crystal	space group	method	formation energy per atom [eV per atom]
AlV$_{2}$O$_{6}$(OH)	Cmmm	r2SCAN	-2.48